Simulation summary

When LuNi4Al in F-43m is calculated with PET-OMat-S (machine-learned potential), the longitudinal acoustic velocity (polycrystalline average) is 4.981 km/s, the transverse sound velocity v_t of the polycrystalline aggregate is 2.511 km/s and the elastic Debye temperature θ_D is 353.4 K. When K3YLu2Te6 in C2/m is calculated with PBEsol, the longitudinal acoustic velocity (polycrystalline average) is 3.210 km/s, the transverse sound velocity v_t of the polycrystalline aggregate is 1.870 km/s and the elastic Debye temperature θ_D is 191.6 K. We ran PBEsol on Ti3MoW2Ge2Si in Amm2 and found that its longitudinal acoustic velocity (polycrystalline average) is 5.709 km/s, its transverse sound velocity v_t of the polycrystalline aggregate is 3.002 km/s and its elastic Debye temperature θ_D is 404.1 K. When Mg2Ge2AsP3 in C2 is calculated with PBEsol, the longitudinal acoustic velocity (polycrystalline average) is 5.593 km/s, the transverse sound velocity v_t of the polycrystalline aggregate is 2.943 km/s and the elastic Debye temperature θ_D is 346.8 K. When B3PAsSb in Imm2 is calculated with PBEsol, the longitudinal acoustic velocity (polycrystalline average) is 7.574 km/s, the transverse sound velocity v_t of the polycrystalline aggregate is 4.803 km/s and the elastic Debye temperature θ_D is 649.5 K. We ran PBEsol on WRuCo2 in I-4m2 and found that its longitudinal acoustic velocity (polycrystalline average) is 5.866 km/s, its transverse sound velocity v_t of the polycrystalline aggregate is 3.116 km/s and its elastic Debye temperature θ_D is 449.1 K. When In2Ga2AlAs3P2 in Cm is calculated with MACE-MPA-0+D3(BJ) (machine-learned potential), the longitudinal acoustic velocity (polycrystalline average) is 4.991 km/s, the transverse sound velocity v_t of the polycrystalline aggregate is 2.617 km/s and the elastic Debye temperature θ_D is 302.7 K. When AlB3P2As2 in Cmm2 is calculated with HSE06, the longitudinal acoustic velocity (polycrystalline average) is 8.303 km/s, the transverse sound velocity v_t of the polycrystalline aggregate is 5.134 km/s and the elastic Debye temperature θ_D is 687.3 K. We ran PET-OMAD-S (machine-learned potential) on InB4PSbAs3 in P1 and found that its longitudinal acoustic velocity (polycrystalline average) is 6.180 km/s, its transverse sound velocity v_t of the polycrystalline aggregate is 3.724 km/s and its elastic Debye temperature θ_D is 485.7 K. When Mg4SnSiO8 in F-43m is calculated with rigid-ion Morse (force field), the longitudinal acoustic velocity (polycrystalline average) is 7.430 km/s, the transverse sound velocity v_t of the polycrystalline aggregate is 3.749 km/s and the elastic Debye temperature θ_D is 566.6 K. When Ba2Ga4TeSe7 in Pm is calculated with PBEsol, the longitudinal acoustic velocity (polycrystalline average) is 3.119 km/s, the transverse sound velocity v_t of the polycrystalline aggregate is 1.753 km/s and the elastic Debye temperature θ_D is 189.3 K. When NaAg3ZrSe4 in P-43m is calculated with PET-OMAD-S (machine-learned potential), the longitudinal acoustic velocity (polycrystalline average) is 2.950 km/s, the transverse sound velocity v_t of the polycrystalline aggregate is 1.263 km/s and the elastic Debye temperature θ_D is 141.9 K.